Relaxed structures from a DFT study of I on Sb's site in Al8SbAs7 (F-43m)

They can include metastable forms and reference structures, such as a clean host or a free molecule. Learned potentials proposed many of the starting structures, and made any amorphous part.

A periodic cell (Al32As28ISb3, charge +2), relaxed in r2SCAN:
64
Lattice="0 11.485 0 -11.485 0 0 0 0 11.485" pbc="T T T"
As -5.749 0 -0.001
As -2.874 2.867 0.031
As -8.621 8.615 0.03
I -0.025 11.465 0.015
Al -4.341 1.428 1.431
Al -1.436 4.333 1.431
Al -10.062 7.149 1.43
Al -7.157 10.053 1.431
Al -7.24 4.251 1.504
Al -4.263 7.227 1.508
Al -9.86 1.63 1.612
Al -1.64 9.849 1.632
As -2.884 0.03 2.879
As -5.74 2.874 2.869
As -0.036 2.868 2.87
As -2.879 5.733 2.872
As -8.617 5.751 2.87
As -11.46 8.605 2.879
As -5.756 8.611 2.873
As -8.621 11.453 2.87
Al -7.239 1.503 4.243
Al -9.988 4.251 4.245
Al -1.436 1.427 4.337
Al -4.32 4.311 4.314
Al -7.178 7.169 4.315
Al -1.513 7.226 4.257
Al -4.263 9.976 4.257
Al -10.063 10.053 4.335
Sb -5.751 0.004 5.742
As -0.004 0 5.744
As -8.608 2.881 5.739
As -2.875 2.873 5.735
As -5.744 5.746 5.738
Sb -0.001 5.738 5.744
As -8.617 8.614 5.734
As -2.879 8.611 5.75
Al -10.051 1.438 7.137
Al -4.25 1.5 7.234
Al -1.509 4.249 7.236
Al -7.171 4.318 7.167
Al -9.989 7.238 7.232
Al -4.32 7.169 7.173
Al -7.241 9.98 7.234
Al -1.437 10.052 7.15
As -8.61 0.045 8.604
As -11.444 2.878 8.605
As -5.743 2.88 8.604
As -8.609 5.746 8.604
As -2.875 5.75 8.612
As -5.74 8.615 8.61
As -0.036 8.613 8.614
As -2.875 11.453 8.615
Al -1.612 1.623 9.859
Al -9.864 9.874 9.856
Al -7.142 1.437 10.046
Al -4.248 4.25 9.984
Al -10.052 4.346 10.046
Al -7.239 7.24 9.982
Al -1.435 7.148 10.056
Al -4.342 10.053 10.056
As -8.609 2.88 11.439
Sb -5.749 5.741 11.479
As -0.003 5.74 11.484
As -2.885 8.605 11.453

A periodic cell (Al32As28ISb3), relaxed in r2SCAN:
64
Lattice="0 11.485 0 -11.485 0 0 0 0 11.485" pbc="T T T"
I -11.473 0.015 0.022
As -2.872 2.873 0.001
As -8.616 8.618 0
Sb -5.83 5.657 0.092
Al -4.305 1.428 1.431
Al -1.454 4.328 1.432
Al -10.061 7.184 1.431
Al -7.162 10.034 1.433
Al -4.287 7.203 1.495
Al -7.384 4.105 1.622
Al -1.598 9.892 1.574
Al -9.367 2.121 2.114
As -2.867 0.011 2.869
As -5.666 2.858 2.879
As -0.091 2.88 2.851
As -8.631 5.822 2.88
As -2.873 5.753 2.869
As -11.479 8.622 2.868
As -5.736 8.616 2.869
As -8.609 11.399 2.851
Al -7.31 1.567 4.163
Al -9.922 4.178 4.164
Al -1.439 1.448 4.316
Al -4.29 4.308 4.314
Al -7.182 7.199 4.314
Al -1.495 7.225 4.263
Al -10.041 10.049 4.316
Al -4.265 9.995 4.264
As -11.478 0.011 5.732
Sb -5.778 0.049 5.705
Sb -11.442 5.711 5.705
As -5.747 5.743 5.736
As -2.873 8.616 5.749
As -8.601 2.888 5.787
As -2.868 2.873 5.75
As -8.616 8.622 5.75
Al -1.43 10.059 7.15
Al -10.044 1.446 7.163
Al -4.26 1.495 7.225
Al -7.174 4.316 7.197
Al -1.501 4.271 7.223
Al -9.994 7.23 7.225
Al -4.319 7.171 7.174
Al -7.217 9.989 7.222
As -8.606 0.016 8.601
As -11.473 2.882 8.601
As -5.733 2.876 8.614
As -8.614 5.757 8.614
As -2.884 5.75 8.621
As -5.74 8.605 8.623
As -0.029 8.617 8.61
As -2.871 11.461 8.61
Al -1.589 1.591 9.882
Al -9.9 9.901 9.881
Al -7.162 1.437 10.035
Al -10.052 4.326 10.035
Al -4.284 4.271 10.012
Al -7.218 7.205 10.013
Al -1.44 7.158 10.054
Al -4.331 10.049 10.054
As -8.658 2.831 11.366
As -5.745 0.001 11.482
As -0.002 5.745 11.482
As -2.892 8.597 11.463

A periodic cell (Al32As28ISb3, charge +1, atomic moments summing to 0.2 μB), relaxed in r2SCAN:
64
Lattice="0 11.485 0 -11.485 0 0 0 0 11.485" pbc="T T T"
As -2.875 2.872 0.036
As -0.005 5.742 -0.001
As -8.617 8.614 0.035
I -0.02 11.47 0.012
Al -4.335 1.433 1.437
Al -1.443 4.328 1.438
Al -10.056 7.154 1.436
Al -7.161 10.046 1.438
Al -7.255 4.235 1.51
Al -4.255 7.235 1.508
Al -9.836 1.653 1.64
Al -1.65 9.839 1.645
As -2.883 0.036 2.878
As -5.738 2.871 2.87
As -0.04 2.872 2.87
As -2.877 5.736 2.871
As -8.618 5.752 2.87
As -11.453 8.606 2.878
As -5.753 8.613 2.871
As -8.617 11.449 2.869
Al -7.247 1.502 4.237
Al -9.986 4.242 4.236
Al -1.513 7.234 4.249
Al -4.255 9.976 4.249
Al -1.442 1.433 4.33
Al -4.315 4.306 4.309
Al -7.183 7.175 4.309
Al -10.056 10.047 4.329
Sb -5.753 0.001 5.748
As -0.005 0 5.742
As -8.609 2.88 5.737
As -2.876 2.871 5.732
As -5.744 5.745 5.738
Sb -0.004 5.735 5.746
As -8.619 8.614 5.732
As -2.876 8.612 5.747
Al -10.048 1.442 7.142
Al -4.242 1.503 7.242
Al -1.516 4.234 7.249
Al -7.178 4.311 7.173
Al -9.988 7.247 7.241
Al -4.315 7.175 7.177
Al -7.255 9.974 7.249
Al -1.444 10.046 7.156
As -8.612 0.053 8.606
As -11.437 2.877 8.607
As -5.742 2.881 8.604
As -8.609 5.747 8.603
As -2.875 5.752 8.613
As -5.738 8.614 8.613
As -0.04 8.614 8.611
As -2.875 11.449 8.611
Al -1.645 1.651 9.833
Al -9.837 9.844 9.831
Al -7.148 1.442 10.042
Al -4.241 4.242 9.982
Al -10.048 4.341 10.042
Al -7.247 7.247 9.982
Al -1.442 7.154 10.051
Al -4.335 10.047 10.051
As -8.612 2.878 11.431
As -2.883 8.606 11.449
As -5.748 0 11.483
Sb -5.753 5.737 11.483

A periodic cell (Al64As56ISb7, charge +1, atomic moments summing to 0.2 μB), relaxed in r2SCAN:
128
Lattice="-11.485 0 11.485 0 11.485 11.485 -11.485 11.485 0" pbc="T T T"
As -2.871 2.872 0.029
As -8.612 8.612 0.039
As -2.872 0.037 2.873
As -5.74 2.873 2.874
As -0.031 2.873 2.873
As -8.608 5.741 2.876
As -2.87 5.74 2.871
As -11.445 8.612 2.873
As -5.739 8.61 2.872
As -8.611 11.45 2.873
Al -4.306 4.31 4.307
Al -7.173 7.177 4.308
Al -10.051 10.053 4.344
Al -12.918 12.921 4.34
As -8.609 2.873 5.744
As -2.873 2.873 5.741
Sb -11.485 5.747 5.738
As -5.739 5.743 5.74
As -14.356 8.614 5.749
As -8.609 8.608 5.744
As -2.871 8.611 5.741
Sb -17.225 11.485 5.743
As -8.614 14.356 5.749
As -11.484 11.486 5.753
Al -7.173 4.311 7.173
Al -9.995 7.241 7.242
Al -4.307 7.177 7.174
Al -12.923 10.049 7.182
Al -7.24 9.998 7.241
Al -10.048 12.925 7.183
Al -15.727 12.978 7.242
Al -12.975 15.729 7.239
As -8.61 0.038 8.61
As -11.454 2.874 8.611
As -5.744 2.873 8.61
As -14.355 5.749 8.612
As -8.61 5.738 8.611
As -2.875 5.741 8.609
As -17.22 8.615 8.612
As -11.49 8.616 8.614
As -5.742 8.608 8.61
As -0.039 8.611 8.612
As -14.353 11.478 8.614
As -8.615 11.492 8.616
As -2.872 11.452 8.611
As -11.478 14.355 8.615
As -5.748 14.356 8.614
As -8.615 17.218 8.615
Al -12.922 7.186 10.046
Al -7.241 7.241 9.996
Al -15.785 10.049 10.044
Al -9.99 9.992 9.991
Al -7.182 12.925 10.049
Al -12.981 12.983 9.987
Al -15.729 15.728 9.992
Al -10.048 15.788 10.048
Al -12.921 18.629 10.049
Al -10.054 4.344 10.054
Al -4.343 10.054 10.052
Al -18.628 12.921 10.051
As -2.872 8.612 11.447
I -11.485 0.002 11.485
As -8.61 2.874 11.452
Sb -17.23 5.748 11.482
Sb -5.737 5.746 11.485
As -11.484 5.758 11.485
As -14.352 8.617 11.477
As -8.614 8.616 11.49
As -17.214 11.486 11.484
Sb -11.483 11.489 11.483
As -5.753 11.486 11.485
As -14.353 14.355 11.49
As -8.614 14.355 11.479
As -11.484 17.219 11.485
Al -12.914 4.342 12.914
Al -10.045 7.186 12.922
Al -7.182 10.048 12.924
Al -18.625 10.055 12.916
Al -15.785 12.926 12.92
Al -4.34 12.921 12.917
Al -12.921 15.788 12.921
Al -10.049 18.629 12.92
Al -15.725 7.242 12.971
Al -12.976 9.993 12.977
Al -9.987 12.982 12.981
Al -18.716 15.741 12.992
Al -7.238 15.729 12.974
Al -15.729 18.727 12.997
Al -21.327 13.127 13.125
Al -13.138 21.318 13.138
As -8.612 5.749 14.356
As -11.476 8.616 14.353
As -5.748 8.614 14.357
As -14.352 11.493 14.352
As -8.613 11.478 14.354
As -17.22 14.357 14.354
As -11.49 14.355 14.353
As -14.355 17.218 14.354
Al -12.971 7.242 15.726
Al -15.725 9.998 15.726
Al -18.719 12.999 15.734
Al -7.24 12.976 15.729
Al -21.461 15.74 15.736
Al -9.993 15.729 15.729
Al -12.999 18.727 15.729
Al -15.732 21.463 15.732
Al -10.044 10.049 15.785
Al -12.92 12.926 15.785
Al -15.796 15.8 15.795
Al -18.66 18.664 15.794
Sb -11.482 5.747 17.231
As -8.612 8.615 17.22
Sb -17.227 11.484 17.225
As -11.484 11.486 17.213
As -14.355 14.357 17.22
As -17.228 17.229 17.227
Al -12.916 10.056 18.626
Al -10.052 12.921 18.627
Al -15.737 12.998 18.717
Al -12.992 15.742 18.714
Al -18.66 15.799 18.659
Al -21.455 18.729 18.726
Al -15.795 18.664 18.659
Al -18.721 21.463 18.721
Al -13.117 13.12 21.334
Al -21.309 21.313 21.308
Al -15.737 15.741 21.461
Al -18.726 18.729 21.455

A periodic cell (Al64As56ISb7, charge +2), relaxed in r2SCAN:
128
Lattice="-11.485 0 11.485 0 11.485 11.485 -11.485 11.485 0" pbc="T T T"
As -2.878 2.879 0.027
Sb -5.744 5.742 0.018
As -8.608 8.607 0.028
As -2.879 0.024 2.879
As -5.735 2.871 2.871
As -0.029 2.878 2.878
As -8.612 5.749 2.872
As -2.874 5.737 2.874
As -11.461 8.607 2.877
As -5.748 8.61 2.874
As -8.607 11.456 2.877
Al -4.312 4.31 4.312
Al -7.173 7.171 4.313
Al -10.06 10.059 4.344
Al -12.91 12.908 4.344
Sb -5.746 0.02 5.744
As -8.612 2.872 5.747
As -2.871 2.871 5.735
Sb -11.467 5.74 5.744
As -5.743 5.74 5.743
Sb -0.018 5.741 5.743
As -8.613 8.612 5.735
As -2.875 8.61 5.747
Sb -5.743 11.468 5.743
As -14.354 8.616 5.752
As -11.486 11.483 5.762
As -8.617 14.354 5.753
Al -7.174 4.31 7.174
Al -9.99 7.243 7.242
Al -4.313 7.171 7.173
Al -12.92 10.05 7.19
Al -7.242 9.99 7.242
Al -10.051 12.919 7.189
Al -15.727 12.979 7.242
Al -12.981 15.726 7.242
As -8.611 0.026 8.61
As -11.46 2.874 8.609
As -5.748 2.872 8.612
As -8.612 5.737 8.612
As -2.872 5.749 8.612
As -14.354 5.752 8.616
As -17.22 8.617 8.617
As -11.486 8.614 8.616
As -5.735 8.613 8.612
As -0.029 8.607 8.607
As -14.356 11.483 8.616
As -8.615 11.485 8.615
As -2.877 11.457 8.606
As -11.484 14.354 8.615
As -5.753 14.354 8.616
As -8.617 17.219 8.617
Al -7.243 7.243 9.99
Al -9.995 9.995 9.994
Al -12.976 12.976 9.995
Al -15.727 15.727 9.989
Al -10.058 4.342 10.057
Al -12.919 7.188 10.051
Al -15.782 10.05 10.051
Al -4.344 10.059 10.06
Al -18.627 12.912 10.058
Al -7.189 12.919 10.05
Al -10.051 15.78 10.05
Al -12.911 18.625 10.06
I -11.48 0 11.481
As -8.61 2.874 11.459
Sb -5.745 5.739 11.466
As -11.484 5.758 11.483
As -14.354 8.615 11.483
As -8.616 8.614 11.486
As -2.878 8.606 11.461
As -17.211 11.486 11.484
Sb -11.485 11.486 11.485
As -5.762 11.484 11.485
As -14.357 14.354 11.487
As -8.615 14.354 11.483
As -11.486 17.207 11.485
Al -12.912 4.346 12.911
Al -10.052 7.188 12.919
Al -7.191 10.05 12.919
Al -18.623 10.058 12.912
Al -15.783 12.919 12.92
Al -4.344 12.909 12.909
Al -12.92 15.78 12.92
Al -10.061 18.625 12.911
Al -15.727 7.242 12.978
Al -12.975 9.995 12.975
Al -9.995 12.976 12.975
Al -18.71 15.746 12.994
Al -7.243 15.726 12.98
Al -15.751 18.704 12.992
Al -21.341 13.114 13.118
Al -13.115 21.341 13.114
As -8.617 5.752 14.354
As -11.484 8.615 14.354
As -5.753 8.616 14.353
As -14.355 11.486 14.355
As -8.617 11.483 14.355
As -17.219 14.353 14.354
As -11.487 14.354 14.356
As -14.354 17.218 14.354
Al -12.978 7.242 15.727
Al -15.728 9.991 15.727
Al -18.708 12.993 15.748
Al -7.243 12.98 15.725
Al -21.462 15.747 15.747
Al -9.99 15.727 15.726
Al -15.75 21.462 15.75
Al -10.052 10.05 15.782
Al -12.92 12.919 15.782
Al -15.8 15.799 15.799
Al -18.658 18.657 15.798
Al -12.993 18.704 15.751
As -8.617 8.617 17.218
As -11.484 11.486 17.21
As -14.354 14.354 17.218
As -17.229 17.228 17.228
Al -12.912 10.058 18.622
Al -10.059 12.912 18.626
Al -15.748 12.993 18.707
Al -12.994 15.746 18.709
Al -18.658 15.799 18.657
Al -21.463 18.707 18.707
Al -15.799 18.657 18.657
Al -18.71 21.462 18.709
Al -13.117 13.113 21.341
Al -21.34 21.335 21.339
Al -15.748 15.748 21.461
Al -18.708 18.707 21.463

A periodic cell (Al64As56ISb7), relaxed in r2SCAN:
128
Lattice="-11.485 0 11.485 0 11.485 11.485 -11.485 11.485 0" pbc="T T T"
As -2.865 2.869 0.019
As -8.614 8.618 0.014
As -0.095 2.857 2.847
As -8.632 11.383 2.846
As -2.863 0.022 2.87
As -5.734 2.875 2.871
As -8.608 5.749 2.872
As -2.874 5.747 2.875
As -11.466 8.62 2.866
Al -4.303 4.315 4.313
Al -7.17 7.185 4.311
Al -10.042 10.053 4.331
Al -12.911 12.929 4.332
As -8.61 2.875 5.746
As -2.87 2.876 5.744
As -5.738 5.75 5.743
As -14.349 8.617 5.748
As -8.608 8.614 5.745
As -2.88 8.613 5.734
Sb -17.223 11.487 5.743
Sb -11.483 5.744 5.751
As -11.48 11.487 5.751
As -8.61 14.361 5.804
Al -7.168 4.314 7.178
Al -9.979 7.244 7.241
Al -4.305 7.182 7.179
Al -7.217 10.019 7.215
Al -12.91 10.056 7.18
Al -10.044 12.926 7.19
Al -15.726 12.988 7.239
Al -12.953 15.754 7.216
As -8.61 0.019 8.615
As -11.463 2.868 8.615
As -5.736 2.876 8.61
As -8.605 5.747 8.607
As -2.88 5.733 8.609
As -14.35 5.755 8.614
As -17.215 8.617 8.614
As -11.484 8.614 8.614
As -5.75 8.61 8.606
As -0.03 8.611 8.608
As -14.352 11.485 8.612
As -8.612 11.485 8.611
As -2.877 11.455 8.606
As -11.486 14.357 8.611
As -5.742 14.355 8.613
As -8.618 17.231 8.615
Al -10.042 4.336 10.045
Al -7.217 7.216 10.016
Al -9.981 9.991 9.988
Al -4.339 10.046 10.043
Al -7.181 12.919 10.04
Al -12.974 12.985 9.99
Al -15.761 15.756 10.022
Al -10.053 15.79 10.043
Al -12.925 18.631 10.043
Al -12.909 7.18 10.055
Al -15.784 10.056 10.054
Al -18.633 12.926 10.05
As -8.638 2.85 11.375
Sb -17.215 5.745 11.483
As -11.477 5.751 11.487
As -14.351 8.615 11.479
As -8.61 8.616 11.482
As -2.878 8.607 11.454
I -22.937 11.528 11.515
As -17.214 11.488 11.485
Sb -11.484 11.48 11.484
As -5.75 11.484 11.478
As -14.354 14.358 11.478
As -8.613 14.357 11.476
As -11.488 17.221 11.479
Sb -17.303 17.164 11.559
Al -12.917 4.337 12.923
Al -10.044 7.197 12.921
Al -7.18 10.048 12.914
Al -18.634 10.052 12.921
Al -15.772 12.925 12.919
Al -4.329 12.912 12.91
Al -12.923 15.789 12.914
Al -10.055 18.64 12.91
Al -15.723 7.245 12.984
Al -12.978 9.99 12.985
Al -9.992 12.978 12.973
Al -7.234 15.734 12.97
Al -15.762 18.694 12.963
Al -18.843 15.606 13.095
Al -13.074 21.384 13.052
Al -20.835 13.616 13.609
As -5.742 8.616 14.348
As -14.35 17.232 14.347
As -8.614 5.813 14.358
As -17.221 8.613 14.357
As -11.483 8.616 14.355
As -14.355 11.484 14.353
As -8.614 11.481 14.353
As -17.15 14.357 14.359
As -11.489 14.356 14.353
Al -18.828 13.083 15.618
Al -21.382 15.636 15.63
Al -12.958 7.225 15.747
Al -15.754 10.02 15.748
Al -7.237 12.976 15.729
Al -9.995 15.734 15.731
Al -12.988 18.719 15.729
Al -15.732 21.462 15.726
Al -10.053 10.048 15.787
Al -12.926 12.919 15.784
Al -15.775 15.8 15.792
Al -18.657 18.674 15.794
As -8.618 8.616 17.224
As -11.489 11.484 17.216
Sb -17.283 11.555 17.17
As -14.353 14.353 17.225
Sb -22.911 17.182 17.169
As -17.227 17.225 17.222
Al -12.925 10.048 18.628
Al -10.056 12.912 18.637
Al -15.754 12.974 18.698
Al -12.995 15.726 18.723
Al -18.659 15.799 18.671
Al -21.485 18.702 18.698
Al -15.798 18.655 18.65
Al -18.724 21.46 18.718
Al -13.074 13.058 21.378
Al -21.397 21.385 21.379
Al -15.727 15.729 21.456
Al -18.719 18.719 21.46

A periodic cell (Al32As28ISb3), relaxed in r2SCAN:
64
Lattice="0 11.485 0 -11.485 0 0 0 0 11.485" pbc="T T T"
As -2.869 2.883 0.037
As -8.602 8.617 0.045
Al -4.322 1.443 1.439
Al -1.447 4.332 1.441
Al -10.046 7.165 1.441
Al -7.154 10.042 1.444
Al -7.252 4.235 1.505
Al -4.237 7.25 1.502
Al -1.617 9.873 1.614
Al -9.771 1.718 1.701
As -2.868 0.042 2.866
As -5.727 2.879 2.864
As -0.047 2.885 2.867
As -2.87 5.748 2.868
As -8.608 5.76 2.863
As -11.448 8.62 2.866
As -5.737 8.617 2.868
As -8.602 11.443 2.868
Al -7.25 1.514 4.219
Al -9.973 4.235 4.217
Al -1.504 7.249 4.237
Al -4.237 9.983 4.236
Al -1.443 1.443 4.322
Al -4.303 4.309 4.3
Al -7.181 7.186 4.3
Al -10.045 10.044 4.32
As -11.482 0.005 5.738
Sb -5.742 0.011 5.739
As -8.601 2.886 5.73
As -2.866 2.881 5.727
Sb -11.467 5.748 5.737
As -5.74 5.749 5.737
As -8.609 8.622 5.726
As -2.87 8.618 5.736
Al -10.037 1.455 7.144
Al -4.224 1.513 7.245
Al -1.505 4.24 7.246
Al -7.181 4.306 7.179
Al -4.303 7.186 7.177
Al -1.448 10.044 7.153
Al -9.973 7.269 7.251
Al -7.255 9.979 7.253
As -8.601 0.071 8.599
As -11.426 2.886 8.6
As -5.73 2.886 8.599
As -8.601 5.755 8.599
As -2.866 5.759 8.605
As -5.726 8.622 8.607
As -0.048 8.618 8.6
As -2.869 11.448 8.602
Al -1.675 1.688 9.797
Al -9.762 9.776 9.76
Al -7.144 1.453 10.034
Al -4.223 4.24 9.973
Al -10.035 4.34 10.031
Al -1.444 7.164 10.044
Al -7.252 7.268 9.971
Al -4.321 10.045 10.043
As -8.6 2.887 11.418
As -2.868 8.62 11.445
I -11.461 0.013 11.468
As -5.739 0.004 11.48
As -11.482 5.747 11.479
Sb -5.742 5.748 11.472

A periodic cell (Al32As28ISb3, charge +2), relaxed in HSE06:
64
Lattice="0 11.485 0 -11.485 0 0 0 0 11.485" pbc="T T T"
As -2.877 2.872 0.027
As -8.617 8.612 0.027
I -0.015 11.473 0.01
Al -4.337 1.427 1.43
Al -1.435 4.332 1.429
Al -10.063 7.152 1.43
Al -7.158 10.055 1.429
Al -7.236 4.253 1.504
Al -4.264 7.225 1.509
Al -9.857 1.632 1.621
Al -1.638 9.853 1.632
As -2.883 0.025 2.878
As -5.737 2.871 2.867
As -0.032 2.873 2.872
As -2.877 5.731 2.871
As -8.618 5.752 2.867
As -11.465 8.607 2.877
As -5.758 8.613 2.87
As -8.617 11.458 2.871
Al -7.234 1.503 4.25
Al -9.986 4.255 4.25
Al -1.435 1.426 4.332
Al -4.32 4.31 4.314
Al -7.179 7.17 4.314
Al -1.515 7.226 4.258
Al -4.264 9.975 4.258
Al -10.063 10.055 4.332
Sb -5.747 0.002 5.743
As -0.004 0.001 5.742
As -8.613 2.876 5.743
As -2.873 2.87 5.731
As -5.744 5.746 5.739
Sb -0.004 5.741 5.743
As -8.619 8.617 5.731
As -2.877 8.613 5.752
Al -10.055 1.434 7.144
Al -4.255 1.504 7.23
Al -7.172 4.317 7.167
Al -1.51 4.251 7.232
Al -9.986 7.234 7.229
Al -4.319 7.17 7.174
Al -7.237 9.98 7.231
Al -1.435 10.054 7.153
As -8.612 0.037 8.607
As -11.453 2.876 8.607
As -5.749 2.876 8.608
As -8.613 5.74 8.607
As -2.873 5.751 8.613
As -5.738 8.617 8.612
As -0.032 8.612 8.612
As -2.878 11.457 8.611
Al -1.625 1.629 9.854
Al -9.858 9.864 9.852
Al -10.055 4.34 10.049
Al -4.255 4.254 9.981
Al -7.235 7.235 9.98
Al -7.149 1.434 10.05
Al -1.435 7.151 10.057
Al -4.337 10.054 10.057
As -8.613 2.877 11.447
As -5.746 0.001 11.483
Sb -5.748 5.741 11.482
As -0.003 5.742 11.483
As -2.883 8.607 11.46

A periodic cell (Al32As28ISb3, charge +1, net moment 1 μB), relaxed in HSE06:
64
Lattice="0 11.485 0 -11.485 0 0 0 0 11.485" pbc="T T T"
As -2.879 2.877 0.03
As -8.612 8.61 0.031
I -0.011 11.477 0.006
Al -4.332 1.433 1.436
Al -1.442 4.326 1.436
Al -10.056 7.158 1.436
Al -7.163 10.047 1.436
Al -7.249 4.24 1.511
Al -4.257 7.232 1.511
Al -1.651 9.838 1.645
Al -9.83 1.659 1.654
As -2.883 0.03 2.878
As -5.735 2.87 2.869
As -0.036 2.877 2.874
As -2.875 5.734 2.87
As -8.619 5.753 2.869
As -11.459 8.606 2.878
As -5.755 8.614 2.87
As -8.612 11.453 2.874
Al -7.243 1.505 4.242
Al -9.984 4.246 4.242
Al -1.442 1.433 4.327
Al -4.314 4.306 4.309
Al -7.184 7.175 4.309
Al -1.516 7.232 4.252
Al -10.056 10.047 4.327
Al -4.257 9.973 4.252
Sb -5.75 0 5.744
As -0.003 0.001 5.741
As -8.612 2.877 5.742
As -2.875 2.87 5.73
As -5.744 5.745 5.739
Sb -0.004 5.739 5.745
As -8.619 8.615 5.73
As -2.875 8.614 5.749
Al -10.05 1.44 7.15
Al -4.248 1.505 7.237
Al -1.517 4.241 7.243
Al -7.179 4.31 7.174
Al -9.984 7.241 7.237
Al -4.314 7.175 7.178
Al -7.249 9.972 7.243
Al -1.442 10.047 7.158
As -8.611 0.042 8.606
As -11.448 2.878 8.606
As -5.747 2.877 8.607
As -8.612 5.742 8.607
As -2.874 5.754 8.614
As -5.735 8.615 8.614
As -0.036 8.61 8.606
As -2.879 11.453 8.607
Al -1.658 1.657 9.826
Al -9.831 9.83 9.825
Al -7.156 1.44 10.044
Al -4.248 4.246 9.979
Al -10.05 4.333 10.044
Al -7.243 7.242 9.978
Al -1.442 7.157 10.051
Al -4.332 10.047 10.051
As -8.612 2.878 11.441
As -5.746 0.001 11.482
Sb -5.75 5.739 11.484
As -0.003 5.743 11.483
As -2.883 8.606 11.453

A periodic cell (Al32As28ISb3), relaxed in HSE06:
64
Lattice="0 11.485 0 -11.485 0 0 0 0 11.485" pbc="T T T"
I -11.457 0.032 0.034
As -2.87 2.872 0.003
As -8.617 8.619 0.003
Sb -5.833 5.656 0.094
Al -4.306 1.43 1.432
Al -1.457 4.333 1.432
Al -10.059 7.183 1.432
Al -7.156 10.032 1.432
Al -4.287 7.202 1.489
Al -7.39 4.099 1.618
Al -1.598 9.891 1.569
Al -9.371 2.119 2.11
As -0.096 2.879 2.847
As -8.61 11.393 2.847
As -2.864 0.014 2.867
As -5.67 2.86 2.881
As -8.629 5.819 2.882
As -2.875 5.758 2.87
As -11.476 8.625 2.867
As -5.731 8.614 2.87
Al -7.313 1.561 4.161
Al -9.928 4.176 4.161
Al -1.439 1.449 4.32
Al -4.289 4.309 4.315
Al -7.18 7.201 4.315
Al -1.49 7.225 4.264
Al -10.04 10.05 4.319
Al -4.264 9.999 4.264
As -11.477 0.012 5.733
Sb -5.778 0.051 5.707
Sb -11.438 5.711 5.707
As -5.746 5.744 5.737
As -2.874 8.615 5.746
As -8.599 2.89 5.781
As -2.869 2.874 5.752
As -8.615 8.62 5.752
Al -1.431 10.058 7.146
Al -10.042 1.447 7.161
Al -4.257 1.492 7.226
Al -7.173 4.316 7.197
Al -1.498 4.271 7.224
Al -9.997 7.232 7.226
Al -4.317 7.172 7.175
Al -7.219 9.991 7.224
As -8.608 0.019 8.603
As -11.47 2.881 8.603
As -5.729 2.877 8.612
As -2.886 5.747 8.621
As -8.612 5.76 8.612
As -5.743 8.604 8.621
As -0.036 8.616 8.61
As -2.874 11.454 8.61
Al -1.589 1.585 9.881
Al -9.905 9.9 9.881
Al -7.159 1.438 10.033
Al -10.051 4.33 10.033
Al -4.284 4.271 10.016
Al -7.218 7.205 10.017
Al -1.442 7.153 10.053
Al -4.336 10.047 10.053
As -8.663 2.826 11.359
As -5.744 0.004 11.483
As -0.001 5.746 11.483
As -2.894 8.595 11.459

A periodic cell (Al32As28ISb3, charge +2), relaxed in DD-RSH-CAM:
64
Lattice="0 11.485 0 -11.485 0 0 0 0 11.485" pbc="T T T"
As -2.875 2.87 0.027
As -8.619 8.614 0.027
I -0.016 11.473 0.011
Al -4.337 1.427 1.43
Al -1.435 4.331 1.429
Al -10.063 7.152 1.43
Al -7.158 10.055 1.429
Al -7.238 4.252 1.503
Al -4.263 7.226 1.508
Al -9.863 1.627 1.616
Al -1.633 9.857 1.627
As -2.882 0.025 2.877
As -5.738 2.871 2.867
As -0.032 2.871 2.87
As -2.877 5.731 2.871
As -8.618 5.751 2.867
As -11.464 8.608 2.876
As -5.758 8.613 2.87
As -8.619 11.457 2.87
Al -7.236 1.502 4.248
Al -9.987 4.254 4.249
Al -1.435 1.426 4.332
Al -4.32 4.31 4.314
Al -7.179 7.17 4.314
Al -1.514 7.226 4.257
Al -4.263 9.975 4.257
Al -10.063 10.055 4.332
Sb -5.747 0.002 5.744
As -0.004 0.001 5.742
As -8.613 2.876 5.742
As -2.873 2.87 5.731
As -5.744 5.746 5.739
Sb -0.004 5.741 5.743
As -8.619 8.617 5.732
As -2.876 8.613 5.752
Al -10.055 1.434 7.144
Al -4.253 1.503 7.231
Al -1.509 4.25 7.233
Al -7.172 4.316 7.167
Al -9.987 7.235 7.231
Al -4.319 7.17 7.174
Al -7.239 9.98 7.232
Al -1.435 10.054 7.153
As -8.613 0.038 8.608
As -11.452 2.876 8.608
As -5.748 2.876 8.608
As -8.613 5.741 8.607
As -2.872 5.751 8.613
As -5.738 8.617 8.612
As -0.032 8.613 8.613
As -2.876 11.457 8.613
Al -1.619 1.624 9.859
Al -9.864 9.869 9.858
Al -10.055 4.34 10.049
Al -4.253 4.252 9.982
Al -7.236 7.236 9.981
Al -7.149 1.434 10.05
Al -1.435 7.152 10.057
Al -4.337 10.054 10.057
As -8.613 2.876 11.446
As -5.747 0.001 11.483
Sb -5.748 5.741 11.481
As -0.003 5.742 11.483
As -2.881 8.608 11.459
